DFT results

r2SCAN+rVV10 predicts that K1 Li2 Np3 S8 (R3m) has a saturation magnetic polarisation Js of 0.27 T.